{"compound": "MgGaAlTe₂Se₂", "space_group": "C2, #5", "method": "r2SCAN and r2SCAN+rVV10", "maximum Pockels coefficient r_max [pm/V]": 4.08, "maximum electro-optic figure of merit n³r [pm/V]": 63.9, "maximum electro-optic figure of merit n³r/ε (ε along the field) [pm/V]": 7.35}
{"compound": "BaSrCa₂Sb₂O", "space_group": "I4mm, #107", "method": "r2SCAN and r2SCAN+rVV10", "maximum Pockels coefficient r_max [pm/V]": 2.92, "maximum electro-optic figure of merit n³r [pm/V]": 66.0, "maximum electro-optic figure of merit n³r/ε (ε along the field) [pm/V]": 3.98}
{"compound": "Ag₂HgSiTeS₃", "space_group": "Cm, #8", "method": "r2SCAN and r2SCAN+rVV10", "maximum Pockels coefficient r_max [pm/V]": 12.4, "maximum electro-optic figure of merit n³r [pm/V]": 300, "maximum electro-optic figure of merit n³r/ε (ε along the field) [pm/V]": 22.8}
{"compound": "ordered Ga₀.₂₅Al₀.₇₅N", "space_group": "Pmn2₁, #31", "method": "r2SCAN", "maximum Pockels coefficient r_max [pm/V]": 1.78, "maximum electro-optic figure of merit n³r [pm/V]": 17.5, "maximum electro-optic figure of merit n³r/ε (ε along the field) [pm/V]": 1.86}
{"compound": "potassium plumbate", "space_group": "Cmc2₁, #36", "method": "r2SCAN", "maximum Pockels coefficient r_max [pm/V]": 3.31, "maximum electro-optic figure of merit n³r [pm/V]": 22.4, "maximum electro-optic figure of merit n³r/ε (ε along the field) [pm/V]": 2.79}
{"compound": "ZnInGaSe₃S", "space_group": "P1, #1", "method": "r2SCAN and r2SCAN+rVV10", "maximum Pockels coefficient r_max [pm/V]": 4.14, "maximum electro-optic figure of merit n³r [pm/V]": 67.0, "maximum electro-optic figure of merit n³r/ε (ε along the field) [pm/V]": 7.01}
{"compound": "In(NO3)3", "space_group": "Cc", "method": "r2SCAN", "maximum Pockels coefficient r_max [pm/V]": 4.05, "maximum electro-optic figure of merit n³r [pm/V]": 14.9, "maximum electro-optic figure of merit n³r/ε (ε along the field) [pm/V]": 2.67}
{"compound": "Zn₂BeO₃", "space_group": "Imm2, #44", "method": "r2SCAN", "maximum Pockels coefficient r_max [pm/V]": 2.82, "maximum electro-optic figure of merit n³r [pm/V]": 20.5, "maximum electro-optic figure of merit n³r/ε (ε along the field) [pm/V]": 2.17}
{"compound": "Ba₂MgSbAs", "space_group": "Cmc2₁, #36", "method": "r2SCAN and r2SCAN+rVV10", "maximum Pockels coefficient r_max [pm/V]": 3.15, "maximum electro-optic figure of merit n³r [pm/V]": 73.8, "maximum electro-optic figure of merit n³r/ε (ε along the field) [pm/V]": 4.69}
{"compound": "ordered MgTe₀.₂Se₀.₈", "space_group": "I4̄m2, #119", "method": "r2SCAN and r2SCAN+rVV10", "maximum Pockels coefficient r_max [pm/V]": 0.33, "maximum electro-optic figure of merit n³r [pm/V]": 3.03, "maximum electro-optic figure of merit n³r/ε (ε along the field) [pm/V]": 0.44}
{"compound": "LaMoO₄Br", "space_group": "Pc, #7", "method": "r2SCAN", "maximum Pockels coefficient r_max [pm/V]": 2.73, "maximum electro-optic figure of merit n³r [pm/V]": 24.9, "maximum electro-optic figure of merit n³r/ε (ε along the field) [pm/V]": 1.55}
{"compound": "MgZnTe2", "space_group": "P-4m2", "method": "r2SCAN and r2SCAN+rVV10", "maximum Pockels coefficient r_max [pm/V]": 2.92, "maximum electro-optic figure of merit n³r [pm/V]": 45.8, "maximum electro-optic figure of merit n³r/ε (ε along the field) [pm/V]": 5.24}
{"compound": "Ga₂TeSe₂", "space_group": "Cc, #9", "method": "r2SCAN and r2SCAN+rVV10", "maximum Pockels coefficient r_max [pm/V]": 5.19, "maximum electro-optic figure of merit n³r [pm/V]": 103, "maximum electro-optic figure of merit n³r/ε (ε along the field) [pm/V]": 8.68}
{"compound": "MgGaON", "space_group": "Pca2₁, #29", "method": "r2SCAN", "maximum Pockels coefficient r_max [pm/V]": 1.23, "maximum electro-optic figure of merit n³r [pm/V]": 10.7, "maximum electro-optic figure of merit n³r/ε (ε along the field) [pm/V]": 1.29}
{"compound": "SrMg2Al2N4", "space_group": "Cm", "method": "r2SCAN", "maximum Pockels coefficient r_max [pm/V]": 2.25, "maximum electro-optic figure of merit n³r [pm/V]": 24.1, "maximum electro-optic figure of merit n³r/ε (ε along the field) [pm/V]": 1.83}
{"compound": "DyCuS₂", "space_group": "Pnma, #62", "method": "r2SCAN", "maximum Pockels coefficient r_max [pm/V]": 0.00, "maximum electro-optic figure of merit n³r [pm/V]": 0.00, "maximum electro-optic figure of merit n³r/ε (ε along the field) [pm/V]": 0.00}